DFT results

compound	symmetry	case	theory	result
orthorhombic Mo1 N6 W5	Imm2, #44	(001) plane strained biaxially by +1.5%	PET-OMAD-S (machine-learned potential)	energy relative to the unstrained cell 7.835 meV/atom; mean in-plane stress, positive in tension 8.711 GPa
trigonal Hf1 S1 Se1	P-3m1, #164	(0001) plane strained biaxially by +3%	PBEsol0	calculated smallest direct gap 2.555 eV